Computed values

When ScIn₃N₄ (Cm) (ε_biax = +1.6% in the (001) plane) is calculated with PET-OMat-S+D3(BJ) (machine-learned potential), the energy relative to the unstrained cell is 4.907 meV/atom and the mean in-plane stress, positive in tension is 3.115 GPa. We ran GLLB-SC on Li₈HfO₆ (R3̄) (ε_biax = -1% in the (0001) plane) (remark: doubtful) and found that its mean electron effective mass is 0.69 electron masses.